Formula & Symmetry & System & Method & Average nearest-neighbor distance [Å] & avg. NN distance at the Rb site (12 neighbors) [Å] \\
\hline
trigonal BiCl$_{9}$Rb$_{3}$Sb & P3m1 & constrained to the Cs$_{3}$BiSbCl$_{9}$ lattice & GGA-PBE & 2.847 & 3.933 \\